Calculations on an O vacancy in amorphous InGaZnO4 of low density (5.53 g/cm³) (168-atom sample no. 3) with HISS + transition-state theory with r²SCAN prefactors (remark: a learned potential made the glass; not checked against measurements; corrected for the glass's own relaxation) yield an Arrhenius Ea of defect diffusivity D, charge +2, 100–400 °C of 1.52 eV and a lg(D0 / cm² s⁻¹), charge state +2, Arrhenius fit over 100–400 °C of 0.4.